Simulation summary

compound & symmetry & theory & result \\
\hline
LiGeTe2(102) surface & P2/m & r2SCAN+rVV10 & E_surf 0.37 J/m² \\
Cu3Zn2O5 & P222 & DFT-r2SCAN & ρ_calc 5.94 g/cm3; decomposition energy (negative if stable) 46 meV atom⁻¹; cohesive energy Ec 3.95 eV atom⁻¹ \\